formula; symmetry; case; method; result
(100) Au2Al surface; Pnma; 6.8 Å film; HSE; near-Fermi-level density of states (DOS, window half-width ≈ 0.2 eV) 0.346 states/eV per atom
FeNi2S4; I41/amd; point defect Mn(Ni), 1 in 8; GGA-PBEsol; "near-Fermi-level density of states (DOS, window half-width ≈ 0.4 eV) 0.585 states/eV per atom; spin polarisation of the electronic states near the Fermi level -1.11 %; net spin magnetisation per cell 1.486 μ_B; largest single-site spin moment (m_max) 2.127 μ_B"